- RuIrPdPt (space group P4mm): r²SCAN mean interband ε″ (800–2500 nm) 112
- Sr3Au2As4 (space group C2/m): r²SCAN+rVV10 mean interband ε″ (800–2500 nm) 18
- Ag₃Au₁₂Al (space group P4/mmm): r²SCAN mean interband ε″ (800–2500 nm) 26
- Y₄PtGe₈ (space group Pmm2): r²SCAN mean interband ε″ (800–2500 nm) 31
- Ca₂TaIr₃ (space group P6₃/mmc): r²SCAN mean interband ε″ (800–2500 nm) 31
- Sr₂Zn₂Ge (space group C2/m): r²SCAN mean interband ε″ (800–2500 nm) 22
- NbNi₂B₂ (space group Cmc2₁): r²SCAN mean interband ε″ (800–2500 nm) 45
- IrGa (space group C2/m): r²SCAN mean interband ε″ (800–2500 nm) 23